rev-vdW-DF2//r2SCAN+rVV10 run on clean β-Si3N4(10-10) surface, etch step CHF3(g) → CHF2 (on 1 N) + F (on 1 Si), with the surface's N-Si parted (CHF3 breaking its C-F bond), simulation cell of 1.32 nm² (remark: not checked against measurements) finished: E_ads of the reactant (negative if bound) = -0.48 eV, ΔE_rxn from isolated reactants to product = -4.42 eV
ωB97M-V//r2SCAN+rVV10 run on a-SiO2, surface OH number density = 4.1 per nm², etch step (*O)2Si(OH)2 + HF(g) → (*O)SiF(OH)2 + *OH (HF breaking the Si-O back bond, with a neighbouring group of the surface as the proton's relay), one Si at the site coordinated before the step to O at 1.60, 1.63, 1.64 and 1.64 Å, 1.45 nm² simulation cell (remark: not checked against measurements; one patch of a glass that a learned potential made; one site of one small amorphous model; the surface is metastable, as it has a lower form) finished: reactant adsorption energy before reaction (negative means binding) = -0.64 eV, reaction energy referenced to the separated reactants = -0.56 eV, product energy relative to the isolated reactants, at the most favourable site found = -0.76 eV
r2SCAN+rVV10 run on clean Ge(001)-(2×1) surface, εxx = εyy = −3.0%, reaction SiH3CH3(g) → SiH2CH3* + H* (dissociative adsorption) at the two atoms of one dimer (bare Ge and bare Ge), A = 2.41 nm² per surface cell (remark: not checked against measurements) finished: reactant adsorption energy (negative if bound) = -0.51 eV, energy of reaction, from isolated reactants to product = -1.60 eV
r2SCAN+rVV10 run on bare c(4×4)β-reconstructed GaAs(001) surface, reaction PH3(g) → PH2* + H* (dissociative adsorption) at the two atoms of one dimer (bare As and bare As), dimer at the centre of its block, simulation cell of 1.28 nm² (remark: not checked against measurements) finished: reactant adsorption energy (negative if bound) = -0.27 eV
ωB97M-V//r2SCAN+rVV10 run on H-terminated Si(100)-(2×1) with one H per dimer atom, reaction Si-H* + HfCl4 → Si-HfCl3* + HCl (ligand exchange on a hydrogen-ended surface), A = 1.18 nm² per surface cell (remark: not checked against measurements) finished: reactant adsorption energy (negative if bound) = -0.59 eV, E(separated products) − E(separated reactants) = 1.38 eV, ΔE_rxn from the separated reactants to the adsorbed products, prior to desorption = 0.99 eV, desorption energy of the volatile product = 0.39 eV
HSE06-D3(BJ)//r2SCAN+rVV10 run on otherwise hydrogen-covered silicon (001)-(2×1) surface, reaction Ge2H6(g) → GeH3* + GeH3* (dissociative adsorption; GeH3 goes to the Ge atom and GeH3 to the Si atom) at neighbouring atoms of two dimers in one row (bare Si and bare Ge), A = 2.36 nm² per surface cell (remark: not checked against measurements) finished: reactant adsorption energy (negative if bound) = -0.72 eV, energy of reaction, from isolated reactants to product = -2.83 eV
ωB97M-V//r2SCAN+rVV10 run on H-covered diamond(111), reaction CH3(g) + H* → CH4(g) (abstraction by a radical) at a surface C atom, A = 0.88 nm² per surface cell (remark: not checked against measurements) finished: reactant adsorption energy (negative if bound) = -0.14 eV, E(separated products) − E(separated reactants) = -0.20 eV, ΔE_rxn from the separated reactants to the adsorbed products, prior to desorption = -0.37 eV, desorption energy of the volatile product = 0.17 eV
ωB97M-V//r2SCAN+rVV10 with a CCSD(T) cluster correction run on Si0.75Ge0.25(001) 2×1, H-covered, strained to Si, −1.0%, reaction PH3(g) + H* → PH2* + H2(g) (exchange with a surface group; the two bonds swap partners) at a surface Si atom, A = 2.36 nm² per surface cell (remark: not checked against measurements; one random arrangement of the alloy) finished: reactant adsorption energy (negative if bound) = -0.27 eV, E(separated products) − E(separated reactants) = -0.24 eV, ΔE_rxn from the separated reactants to the adsorbed products, prior to desorption = -0.28 eV, desorption energy of the volatile product = 0.04 eV
r2SCAN+rVV10 run on pristine α-MoO3(010), ligand transfer O* + COCl2 → O-COCl* + Cl*, which hands Cl to a top Mo atom (originally bonded to 6 O), surface area of 1.29 nm² per cell (remark: not checked against measurements; the slab may be too thin) finished: reactant adsorption energy before reaction (negative means binding) = -0.36 eV, reaction energy referenced to the separated reactants = 0.29 eV
HSE06-D3(BJ)//r2SCAN+rVV10 run on Cl-terminated (-111) surface of monoclinic HfO2 with 9.2 Cl atoms per nm², ligand transfer Cl* + Zn(C2H5)2 → C2H5* + ZnCl(C2H5), which hands C2H5 to a top Hf atom (originally bonded to 4 O and 3 Cl), surface area of 1.31 nm² per cell (remark: not checked against measurements; includes the strain of a crowded layer) finished: reactant adsorption energy before reaction (negative means binding) = -0.68 eV
RPBE//r2SCAN+rVV10 run on hydroxylated rutile SnO2(110), with 4.7 terminal OH and 4.7 bridging OH per nm², reaction O-H* + SnCl4 → O-SnCl3* + HCl (first ligand exchange), 1.29 nm² cell (remark: not checked against measurements; sensitive to the slab's thickness) finished: reactant adsorption energy (negative if bound) = 0.53 eV, E(separated products) − E(separated reactants) = 0.93 eV, reaction energy at the most stable site found, from separated reactants to separated products = 0.81 eV, ΔE_rxn from the separated reactants to the adsorbed products, prior to desorption = 0.94 eV, desorption energy of the volatile product = -0.01 eV
RPBE//r2SCAN+rVV10 run on Mo(110), with half a layer of O in threefold hollows (2×1), reaction AlMe3 → AlMe2* + Me* (dissociative adsorption), 1.12 nm² cell (remark: not checked against measurements) finished: reactant adsorption energy (negative if bound) = 0.02 eV, energy of reaction, from isolated reactants to product = -0.94 eV
ωB97M-V//r2SCAN+rVV10 run on GaN(0001), with OH on three in four of the top Ga atoms and H2O on the rest, reaction O-H* + MoO2Cl2 → O-MoO2Cl* + HCl (first ligand exchange), A = 1.05 nm² per surface cell (remark: not checked against measurements; other bonds change too; the polar slab has an unscreened field) finished: reactant adsorption energy (negative if bound) = -1.22 eV, E(separated products) − E(separated reactants) = -0.19 eV, ΔE_rxn from the separated reactants to the adsorbed products, prior to desorption = -0.54 eV, desorption energy of the volatile product = 0.34 eV
rev-vdW-DF2//r2SCAN+rVV10 run on a-InGaZnO4, surface OH number density = 6.9 per nm², etch step *In + *OH + HI(g) → *In-I + H2O(g) (HI turning OH into H2O, with its I going to In), surface area of 1.16 nm² per cell (remark: not checked against measurements; one patch of a glass that a learned potential made; the surface is metastable, as it has a lower form) finished: reactant adsorption energy before reaction (negative means binding) = -0.39 eV, energy of reaction between the separated reactants and the separated products = -1.06 eV, reaction energy from the separated reactants to the separated products, at the best site found = -1.26 eV, ΔE_rxn (separated reactants → adsorbed products, before desorption) = -1.54 eV
HSE06-D3(BJ)//r2SCAN+rVV10 run on α-AlF3(11-20), ligand transfer F* + Al(CH3)3 → CH3* + AlF(CH3)2, which hands CH3 to a top Al atom (originally bonded to 5 F), 1.39 nm² cell (remark: not checked against measurements) finished: reactant adsorption energy before reaction (negative means binding) = -1.93 eV, energy of reaction between the separated reactants and the separated products = -0.32 eV, ΔE_rxn (separated reactants → adsorbed products, before desorption) = -2.09 eV, energy to desorb the gaseous product = 1.77 eV
RPBE//r2SCAN+rVV10 run on hydroxylated α-Al2O3(0001), with 15.3 bridging OH per nm², reaction O-H* + AlMe2(OiPr) → O-AlMe2* + iPrOH (first ligand exchange), in-plane supercell area of 1.37 nm² (remark: not checked against measurements) finished: E_ads before reaction (negative = bound) = -0.58 eV, net energy change from isolated reactants to isolated products = -0.03 eV, reaction energy from separated reactants to separated products at the most favorable site found = -0.31 eV, energy of the adsorbed products relative to the separated reactants, prior to desorption = -0.32 eV, energy of desorption of the volatile reaction product = 0.29 eV
rev-vdW-DF2//r2SCAN+rVV10 run on otherwise H-terminated 4H-SiC(000-1) with bilayer steps, reaction GeH4(g) → GeH3* + H* (dissociative adsorption) at two neighbouring atoms of a step's edge (bare Si and bare Si), A = 2.62 nm² per surface cell (remark: not checked against measurements; a structure isn't fully relaxed; its electronic state is in doubt) finished: reactant adsorption energy (negative if bound) = -0.25 eV, energy of reaction, from isolated reactants to product = -3.11 eV
rev-vdW-DF2//r2SCAN+rVV10 run on clean Al(111) surface, etch step NF3(g) → F (on 1 Al) + NF2 (on 2 Al) (NF3 breaking its N-F bond), surface area of 1.10 nm² per cell (remark: not checked against measurements) finished: reactant adsorption energy before reaction (negative means binding) = -0.11 eV, reaction energy referenced to the separated reactants = -3.94 eV
RPBE//r2SCAN+rVV10 run on clean AlN(0001)-2×2 with Al adatoms, reaction N2H4(g) → N2H3* + H* (dissociative adsorption; N2H3 goes to the Al rest atom and H to the Al adatom) at an adatom and the nearest rest atom (bare Al and bare Al), 1.00 nm² cell (remark: not checked against measurements) finished: reactant adsorption energy (negative if bound) = -1.23 eV, energy of reaction, from isolated reactants to product = -1.64 eV
RPBE//r2SCAN+rVV10 run on F-terminated m-ZrO2(-111) (18.0 F nm⁻²), ligand transfer F* + Hacac → acac* + HF, which hands acac to a top Zr atom (originally bonded to 5 F and 3 O), surface area of 1.33 nm² per cell (remark: not checked against measurements; the starting site has a lower form; the surface is metastable, as it has a lower form) finished: reactant adsorption energy before reaction (negative means binding) = 0.04 eV, E_rxn for the most stable form of the surface found, isolated reactants to isolated products = 0.77 eV
rev-vdW-DF2//r2SCAN+rVV10 run on β-ZrF4(100) with one added ZrF4 unit, ligand transfer F* + SiCl2(CH3)2 → Cl* + SiFCl(CH3)2, which hands Cl to the added Zr atom (originally bonded to 6 F), 1.54 nm² cell (remark: not checked against measurements) finished: reactant adsorption energy before reaction (negative means binding) = -0.53 eV, energy of reaction between the separated reactants and the separated products = 0.05 eV, ΔE_rxn (separated reactants → adsorbed products, before desorption) = -0.68 eV, energy to desorb the gaseous product = 0.73 eV, E_rxn for the most stable form of the surface found, isolated reactants to isolated products = -0.13 eV
RPBE//r2SCAN+rVV10 run on LaF3 (0001), ligand transfer F* + AlCl(CH3)2 → CH3* + AlFCl(CH3), which hands CH3 to a top La atom (originally bonded to 9 F), surface area of 1.33 nm² per cell (remark: not checked against measurements) finished: reactant adsorption energy before reaction (negative means binding) = -0.65 eV, energy of reaction between the separated reactants and the separated products = 1.20 eV, ΔE_rxn (separated reactants → adsorbed products, before desorption) = 1.28 eV, energy to desorb the gaseous product = -0.09 eV
r2SCAN+rVV10 run on clean Ir(111) surface, etch step CCl4(g) → CCl (on 1 Ir) + Cl (on 1 Ir) + 2 Cl (each on 3 Ir) (CCl4 breaking its C-Cl bond), surface area of 1.02 nm² per cell (remark: not checked against measurements) finished: reactant adsorption energy before reaction (negative means binding) = -0.91 eV, reaction energy referenced to the separated reactants = -3.99 eV